Crystal; Space group; Method; Remark; Result
LiFeHfSnO6; R3, no. 146; HSE06; not the ground state; enthalpy of formation -2.26 eV/atom
NaH3NBr; P21; PBEsol+D3(BJ); -; calculated electronic band gap 4.08 eV
AgAuNiBi; P3m1, no. 156; rev-vdW-DF2; -; enthalpy of formation 0.29 eV/atom
ZnBi2Se4; R3m, no. 160; r2SCAN+D3(BJ); -; mh* (harmonic average over directions) 1.168 m₀